| crystal | space group | case | method | remark | formation enthalpy [eV atom⁻¹] | observed |
|---|---|---|---|---|---|---|
| trigonal ordered In₀.₅Ga₀.₅N | P3m1 | - | PBE+D4 | doubtful: it includes the strain energy of another functional's geometry | -0.22 | - |
| rhombohedral ordered PbS₀.₅Se₀.₅ | R3̄m | - | GGA-PBEsol | - | -0.54 | - |
| orthorhombic MgCdZn₆O₈ | Imm2 | - | GGA-PBE | - | -1.50 | - |
| ScAlO3 | R3c | - | MACE-MPA-0+D3(BJ) (machine-learned potential) | - | -3.48 | - |
| tetragonal HfZrTiGeO₈ | I4̄ | - | MACE-MPA-0+D3(BJ) (machine-learned potential) | - | -3.13 | - |
| monoclinic MgSn₂Pb₂Se₃Te₂ | Cm | - | GGA-PBE | - | -0.53 | - |
| trigonal CdSiCS | P3m1 | - | GGA-PBEsol | - | 0.05 | - |
| fergusonite YNbO₄ | - | - | GGA-PBEsol | - | -3.25 | - |
| monoclinic Ta₃Nb₃AsP₅ | Cm | - | rSCAN | doubtful: it includes the strain energy of another functional's geometry | -1.03 | - |
| monoclinic Sb₄SSe₂Te₃ | Cm | sheet, 1-layer-thick film | r2SCAN+D3(BJ) | - | -0.16 | - |
| trigonal VAsBr | P3m1 | - | MS2 | doubtful: it includes the strain energy of another functional's geometry | -0.34 | - |
| monoclinic ordered WS₀.₇₅Te₁.₂₅ | Pm | - | r2SCAN+D3(BJ) | - | -0.33 | - |
| Nb4CNS2 | P-3m1 | - | MACE-MPA-0 (machine-learned potential) | - | -0.91 | - |
| trigonal Al₂Ga₃BN₆ | P3m1 | - | GGA-PBEsol | - | -0.86 | - |
| monoclinic Ga₄Al₄N₂As₅P | Cm | - | RPBE | doubtful: it includes the strain energy of another functional's geometry | -0.42 | - |
| orthorhombic YSc₂In₂N₅ | Immm | - | GGA-PBEsol | - | -1.11 | - |
| IrNiSi2 | Pmm2 | - | MS2 | doubtful: it includes the strain energy of another functional's geometry | -0.34 | - |
| triclinic In₂AlGa₂As₅ | P1 | - | GGA-PBEsol | - | -0.28 | - |
| beta-NiAl | - | - | RPBE | doubtful: it includes the strain energy of another functional's geometry | -0.62 | formation enthalpy -28.3 kcal/mol, or -0.614 eV/atom (CsCl type, 298 K) |
| Ge3Sn3N8 | Pm | - | PBEsol+D3 | - | -0.03 | - |
| monoclinic Ta₃NbAsP₃ | Cm | - | PET-OMat-S (machine-learned potential) | - | -0.84 | - |
| Mg3CdSSeTe2 | Pmm2 | - | PET-MAD-S 1.6+D3(BJ) (machine-learned potential) | - | -1.13 | - |
| orthorhombic HfPtSi₂ | Pmn2₁ | - | GGA-PBE | doubtful: it includes the strain energy of another functional's geometry | -0.61 | - |
| ScGe2SbSe5 | P3m1 | - | r²SCAN | doubtful: it includes the strain energy of another functional's geometry | -0.67 | - |
| monoclinic MoReSe₄ | Cm | - | PBE+D3(BJ) | - | -0.41 | - |
| monoclinic AlB₃N₂AsP | Cm | - | PBE+D3 | doubtful: it includes the strain energy of another functional's geometry | -0.14 | - |
| monoclinic ordered W₀.₇₅Mo₀.₂₅S₂ | Cm | - | PET-OMAD-S (machine-learned potential) | doubtful: it includes the strain energy of another functional's geometry | -0.93 | - |
| Ga2AlAs2Sb | Cm | - | PBEsol+D3 | doubtful: it includes the strain energy of another functional's geometry | -0.26 | - |
| monoclinic ordered InAs₀.₇₅P₀.₂₅ | Cm | - | PET-OMat-S (machine-learned potential) | - | -0.23 | - |
| orthorhombic W₂MoGe₆ | C222 | - | GGA-PBE | - | 0.13 | - |
| tetragonal Ba₂Pd₄P₂SbAs | I4mm | - | optB86b-vdW | doubtful: it includes the strain energy of another functional's geometry | -0.75 | - |
| Ag5SbS4 | Cmc21 | - | PBE+rVV10L | doubtful: it includes the strain energy of another functional's geometry | -0.13 | - |